| Formula | Space group | System | Method | Remark | Result |
|---|---|---|---|---|---|
| amorphous indium gallium oxide with an atomic In:Ga ratio of 1:2 | - | In atom (bonded to 6 O; to 5 O without the defect; 2.47 Å from the defect) at an O vacancy holding two H (charge +2; as one H on metal and a hydroxyl; the missing O was bonded to 1 In and 2 Ga; nearest metals Ga at 1.9 Å, In at 2.2 Å, Ga at 2.5 Å, Ga at 2.8 Å and Ga at 3.6 Å) | r2SCAN meta-GGA | such values missed their lab check, which had only other elements; a learned potential made the glass | QCC C_Q for In-115 -204 MHz; electric field gradient asymmetry parameter 0.89 |
| V_O–H complex near the Al2O3/Al0.25Ga0.75N(0001) interface | - | 0.8 Å into amorphous Al2O3 from interface 1 (Ga face, (0001), of Al0.25Ga0.75N) | HSE06 hybrid DFT | one site in one model; the passivant doesn't stay bonded at the defect | M_tot (spin) for charge state +2 1 Bohr magnetons; H–O bond length, the shortest bond of the H atom, in charge state +2 0.973 angstrom; IAO-based partial atomic charge on H at total charge +2 0.40 e; Hirshfeld spin moment of the Ga atom carrying the most spin, charge state +2 0.36 Bohr magnetons |
| TaC | Fm-3m | Bi migration by the vacancy mechanism, on Ta's site, paired with a vacancy of Ta | optB86b-vdW on r2SCAN geometries | not checked against measurements | vacancy–solute binding energy, positive for attraction 0.12 eV |
| beta-gallium oxide | - | Bi incorporated on the Ga sublattice (BiGa), on Ga bonded to 6 O at 2.00 Å on average, magnetization 0 μB per cell at charge +2 and 1 μB per cell at charge +1 | HSE06 hybrid DFT | the host also self-traps holes; such values missed their lab check | luminescence band width at 0 K for capture of a hole by the defect with charge +1 0.56 eV |
| reaction SiF3(Si(GeH3)3) + H2O = SiF3(OH) + SiH(GeH3)3 (aqueous, as written) | - | undissociated solutes at 1 mol L⁻¹ in pure water, no explicit solvent molecules | DLPNO-CCSD(T)/CBS//B3LYP-D4 plus ωB97M-V/SMD solvation | checked against only a few measurements | change in Gibbs energy on reaction at 25 °C -103.8 kJ mol⁻¹ |
| amorphous Ga-Zn oxide (Ga:Zn = 1:5) | - | Ga atom (bonded to 4 O; 3.20 Å from the defect) at interstitial H (charge +1; as a hydroxyl; nearest metals Ga at 2.4 Å, Zn at 2.4 Å, Zn at 2.5 Å, Ga at 2.6 Å and Zn at 2.7 Å) | r2SCAN meta-GGA | such values missed their lab check; a learned potential made the glass | nuclear quadrupole coupling constant C_Q of ⁷¹Ga -14.3 MHz; electric field gradient asymmetry parameter 0.43 |
| diamond (carbon) | - | substitutional Co dopant (CoC), charge -1, spin 1, about C3v symmetry, nucleus: C with 4 C at 1.53 to 1.55 Å, 3.86 Å from the atom with the most spin, mean of 3 alike | r2SCAN on HSE06 geometries | in a test radical the isotropic part was over 25% off the all-electron value | A_iso(¹³C) 5.73 MHz; b(¹³C) (where A∥ = a + 2b) 0.73 MHz |
| amorphous 1:3:2 indium-gallium-zinc oxide | - | O atom (bonded to 3 Ga; 3.88 Å from the defect) at interstitial H (charge -1; as H on metal; nearest metals Zn at 1.8 Å, In at 2.0 Å, Zn at 2.6 Å, Ga at 2.8 Å and Ga at 2.9 Å) | r2SCAN meta-GGA | not checked against measurements; a learned potential made the glass; usually not the lowest form at this charge; without the cell's charged background, about 0.2 eV higher per unit of positive charge; with the core hole its sign may differ | initial-state chemical shift of the O 1s binding energy from its mean in the defect-free film 0.16 eV; O 1s BE shift (initial state only, same atom, defective minus pristine) 0.00 eV |
| O_i in a-Ga-Zn-O (Ga:Zn = 2:1) | - | mean over 4 sites with 2 Ga + 1 Zn around the defect's anion | HSE06 hybrid DFT | a learned potential made the glass; not checked against measurements; a lower hop is often missed | lowest single-hop barrier (charge -2, the spare oxide ion moves on) 1.12 eV |
| amorphous gallium zinc oxide with an atomic Ga:Zn ratio of 1:1 | - | Ga atom (bonded to 5 O; 2.49 Å from the defect) at interstitial H (charge -1; as a hydroxyl; nearest metals Zn at 2.4 Å, Ga at 2.5 Å, Ga at 2.6 Å, Zn at 2.7 Å and Ga at 3.0 Å) | r2SCAN meta-GGA | not checked against measurements; a learned potential made the glass; metals trap two of the electrons; includes a lasting rearrangement of the glass; without the cell's charged background, about 0.2 eV higher per unit of positive charge; with the core hole its sign may differ | initial-state chemical shift of the Ga 1s binding energy from its mean in the defect-free film -0.30 eV; Ga 1s BE shift (initial state only, same atom, defective minus pristine) -0.01 eV |
| extra O atom at an interstitial site near the amorphous La2O3/amorphous SiO2 interface | - | host: amorphous La2O3, depth from interface 1: 4.4 Å, coordination at charge +2: 2 La + 1 Si, at charge -2: 2 La + 1 Si | HSE06 hybrid DFT | one site in one model; the defect moves or rebonds away from this site; this method missed its lab check | isotropic hyperfine coupling constant A_iso of the 17O nucleus with the most spin density, charge state -1 -47.5 MHz |
| interstitially incorporated Ir in amorphous Ga2O3 | - | energetically preferred site of each cell, arithmetic mean over cells | HSE06 on r2SCAN geometries | not checked against measurements; a learned potential made the glass | (+3/+1) thermodynamic transition level above the valence band edge 2.43 eV |